Compound  System  Theory  Remark  Thermochemical threshold energy at 0 K [eV]
gas-phase dissociative ionization e⁻ + Ni(allyl)2 → Ni(allyl)⁺ + allyl + 2 e⁻  -  r²SCAN-D4//ωB97X-D3(BJ)  not checked against measurements  10.27
gas-phase dissociative ionization e⁻ + AlCl2(NMe3) → AlCl(NMe3)⁺ + Cl + 2 e⁻  -  B2GP-PLYP-D3(BJ)//ωB97X-D3(BJ)  not checked against measurements  10.54
dissociative electron attachment to gas-phase AlH(NH$_2$)$_2$ producing AlH(NH$_2$)⁻ and NH$_2$  -  r²SCAN-D4//ωB97X-D3(BJ)  not checked against measurements  3.54
gas-phase DEA reaction SeO$_2$(OH)$_2$ + e⁻ → SeO(OH)$_2$ + O⁻  -  PBE0-D3(BJ)//ωB97X-D3(BJ)  not checked against measurements  1.08
ionizing collision of an electron with a free GaHBr molecule producing GaBr + H⁺ + 2e  -  ωB97M-V//ωB97X-D3(BJ)  not checked against measurements  14.40
gas-phase dissociative electron attachment e⁻ + Co(NMe2)2 → Co(NMe2) + NMe2⁻  -  B2GP-PLYP-D3(BJ)//ωB97X-D3(BJ)  not checked against measurements; a ground state's spin is unsure  2.72
gas-phase dissociative ionization e⁻ + Fe(CO)3(NCMe) → Fe(CO)2(NCMe)⁺ + CO + 2 e⁻  NCMe: acetonitrile  r²SCAN-D4//ωB97X-D3(BJ)  not checked against measurements  8.31
gas-phase dissociative ionization e⁻ + OsCp → Os + Cp⁺ + 2 e⁻  -  B2GP-PLYP-D3(BJ)//ωB97X-D3(BJ)  not checked against measurements; a structure keeps a stray imaginary mode  11.80